Computed values

| compound | space group | method | result | observed |
|---|---|---|---|---|
| La2CaTe3 | No. 164 | r2SCAN+rVV10 | λ_dip (reflectance) 520 nm; reflectivity at the dip 14 % | - |
| Ca6RuTe2 | P-62m | r2SCAN+rVV10 | shortest Ca–Ru bond length 2.95 Å; shortest Ca–Te bond length 3.26 Å | - |
| In | Cmce | r2SCAN | partial DOS of In 5s states at E_F per eV and In atom 0.035; partial DOS of In 5p states at E_F per eV and In atom 0.18 | - |
| ReUB3 | No. 194 | r2SCAN | Im ε_inter at ħω = 3 eV 20; Im ε_inter at ħω = 5 eV 10 | - |
| Ni3Ti2Mg | No. 123 | r2SCAN | elastic stiffness constant C11 173 GPa; elastic stiffness constant C12 108 GPa; elastic stiffness constant C13 85.1 GPa; elastic stiffness constant C33 181 GPa; elastic stiffness constant C44 57.4 GPa; elastic stiffness constant C66 68.8 GPa | - |
| Ti4GeN2S | P-6m2 | r2SCAN | ΔE_f -1.52 eV per atom | - |
| LaVSi | P4/nmm | r2SCAN | shear modulus μ 29.6 GPa; modulus of elasticity in tension 75.2 GPa; ν 0.27; mass density 5.53 g/cc; B 48.2 GPa; universal anisotropy 2.0 | - |
| K2LiN3H6 | No. 84 | r2SCAN | average Bader charge of K 0.82 e; average Bader charge of Li 0.89 e; average Bader charge of N -1.38 e; average Bader charge of H 0.27 e | - |
| Cr2Se3 | No. 167 | HSE06 | calculated smallest direct gap 0.73 eV | - |
| SnSc2Ag2S6 | No. 12 | HSE06 | calculated smallest direct gap 1.76 eV; calculated SOC-corrected band gap 1.53 eV; calculated minimum vertical band gap in the presence of SOC 1.75 eV | - |
| Mg3Rb2GeAs4 | No. 21 | r2SCAN+rVV10 | electron m* (∥ a) 0.31 m0; effective electron mass in the c direction 0.31 m0; electron effective mass m_e* along the b direction 2.4 m0 | - |
| AgPd12B4 | No. 204 | r2SCAN | shortest Pd–B bond length 2.10 Å; shortest Pd–Ag bond length 2.85 Å | - |
| Bi2AgSbS5 | No. 36 | r2SCAN+rVV10 | electric field gradient V_zz at Ag -10.7 ×10²¹ V/m²; Ag-site field-gradient asymmetry parameter 0.74; electric field gradient V_zz at Sb -16.4 ×10²¹ V/m²; Sb-site field-gradient asymmetry parameter 0.16; absolute value of the nuclear quadrupole coupling constant of antimony 215 MHz; highest zero-field quadrupole resonance frequency of the Sb nuclei 64.2 MHz | - |
| MnPd14In | P4/mmm | r2SCAN | manganese 3d occupation number per atom 5.4; centroid of the occupied Mn 3d PDOS (E_F = 0) -2.95 eV; palladium 4d occupation number per atom 9.3; centroid of the occupied Pd 4d PDOS (E_F = 0) -2.51 eV; indium 5s occupation number per atom 1.1; centroid of the occupied In 5s PDOS (E_F = 0) -6.52 eV | - |
| SnSb2Te3 | No. 164 | r2SCAN+rVV10 | partial DOS of Sn 5s states at E_F per eV and Sn atom 0.37; partial DOS of Sn 5p states at E_F per eV and Sn atom 0.11; partial DOS of Sb 5s states at E_F per eV and Sb atom 0.097; partial DOS of Sb 5p states at E_F per eV and Sb atom 0.24; partial DOS of Te 5s states at E_F per eV and Te atom 0.012; partial DOS of Te 5p states at E_F per eV and Te atom 0.57 | - |
| YMgRh | Pnma | r2SCAN | resistivity–mean free path product along the worst axis 21.8 ×10⁻¹⁶ Ω m² | - |
| Mo6ScNa9O24 | No. 148 | r2SCAN | ΔE_f -2.31 eV per atom | - |
| Pd6Ag5Ga | Immm | r2SCAN | shortest Pd–Ga bond length 2.55 Å; shortest Pd–Ag bond length 2.70 Å | - |
| C6H15AgF6N3P | No. 2 | r2SCAN+rVV10 | elastic stiffness constant C44 6.3 GPa; elastic stiffness constant C55 10.1 GPa; elastic stiffness constant C66 7.3 GPa; elastic stiffness constant C14 -1.4 GPa; elastic stiffness constant C15 2.3 GPa; elastic stiffness constant C16 -0.1 GPa | - |
| Pd5Au4 | C2/m | r2SCAN | shortest Pd–Au bond length 2.79 Å | - |
| Mn3ZnO7 | No. 148 | r2SCAN+U | electric field gradient V_zz at Zn -1.90 ×10²¹ V/m²; Zn-site field-gradient asymmetry parameter 0.00; absolute value of the nuclear quadrupole coupling constant of zinc 5.62 MHz; highest zero-field quadrupole resonance frequency of the Zn nuclei 1.69 MHz; electric field gradient V_zz at Mn -1.64 ×10²¹ V/m²; Mn-site field-gradient asymmetry parameter 0.94 | - |
| SnSc8 | No. 139 | r2SCAN | atomic volume 24.2 Å³ per atom | - |
| Zr6NiPb2 | P-62m | r2SCAN | λ_dip (reflectance) 420 nm; reflectivity at the dip 43 % | - |
| TaTi3Hf2N6 | No. 12 | r2SCAN | Drude plasma energy ħΩ_p 6.87 eV; root-mean-square Fermi velocity 6.71 ×10⁵ m/s; ρ_0λ product 7.37 ×10⁻¹⁶ Ω m²; lowest free-carrier plasma energy 6.47 eV; maximum Drude plasma frequency 7.28 eV; figure of merit ρλ along the optimal transport axis 6.79 ×10⁻¹⁶ Ω m² | - |
| AgNa2F4 | No. 14 | r2SCAN | silver 4d occupation number per atom 9.3; centre of gravity of the occupied Ag 4d states with respect to the top of the valence band -2.65 eV; fluorine 2p occupation number per atom 5.7; centre of gravity of the occupied F 2p states with respect to the top of the valence band -2.79 eV | - |
| NiHgCsCl6 | No. 5 | HSE06 | max. abs. magnetic moment per Ni atom (within atomic spheres) 1.64 μ_B; max. abs. magnetic moment per Cl atom (within atomic spheres) 0.16 μ_B; max. abs. magnetic moment per Hg atom (within atomic spheres) 0.12 μ_B | - |
| Y2Co2Al | Immm | r2SCAN | resistivity–mean free path product along the worst axis 32.1 ×10⁻¹⁶ Ω m²; spin polarization P of the electric current 48 % | - |
| K2HI2O6Cl | No. 29 | r2SCAN shifted to the HSE06 gap | refractive index along the a axis at 589 nm 1.99; RI at 589 nm (along b) 1.90; c-axis refractive index at 589 nm 1.82 | K2HI2O6Cl (phase not stated): refractive index = 1.74 (at 1064 nm, middle principal value) |
| RhY4Te2S | No. 10 | r2SCAN+rVV10 | perceptual lightness L* 64; a* coordinate in CIELAB color space -3; yellowness (b*) -3; chroma C* 4 | - |
| H-phase AlTi2N | - | r2SCAN | resistivity–mean free path product along the worst axis 14.2 ×10⁻¹⁶ Ω m² | - |
| Pd3MgCa3 | No. 63 | r2SCAN | bulk modulus B_0 56 GPa | - |
| IrW2V5 | No. 139 | r2SCAN | ΔE_f -0.29 eV per atom | - |